formula, symmetry, system, theory, remark, valence band maximum below the vacuum level [eV]
Hg3Zn2Te5, "R3m, no. 160", "(11-20) surface, film thickness 6.7 Å", HISS, -, 5.72
LiMgH3, "R-3, no. 148", "(11-20) surface, film thickness 9.9 Å", vdW-DF-cx, -, 5.24
Cu2CrS4, I-42m, "sheet, 2 layers", r2SCAN+rVV10, -, 5.60
RbMgBi, P4/nmm, "(100) surface, 9.9 Å film", r2SCAN, -, 3.31
Mn2GeSe4, "I-42m, no. 121", "(101) surface, film thickness 10.1 Å", LDA, not the ground state, 5.36
CsO, "Cmce, no. 64", "(110) surface, film thickness 13.3 Å", r2SCAN, -, 2.02
CsCu5Se3, Pmma, "(100) surface, 9.9 Å film", HSE06, -, 4.63
Ca2ScBiO6, P21/c, "(010) surface, 8.6 Å film", HSE06, -, 6.98
NaCuZrTe3, "Pnma, no. 62", "(100) surface, film thickness 22.1 Å", r2SCAN, -, 3.64
SiGe, "Fmmm, no. 69", "(110) surface, H-terminated 12.7 Å slab", HSE06, -, 4.73
MgCd2S2Te, P3m1, "(11-20) surface, 8.5 Å film", PBEsol+D3, -, 5.44
Cs2CaI4, "I4/mmm, no. 139", "(100) surface, film thickness 6.0 Å", HSE06, -, 6.36
BeTlSbCl6, "P3, no. 143", "sheet, number of layers: 1", r2SCAN, doubtful, 5.03
ZrW2O8, "P-3m1, no. 164", "sheet, 2 monolayers", mBEEF, -, 9.54
HfSn2S2Se4, -, "neutral point defect V_S in a sheet, 27-atom supercell", SCAN+rVV10, doubtful, 6.00
ScBr3, -, "point defect Se_Br in a sheet, with 16.7% selenium", MS-PBEl, -, 6.85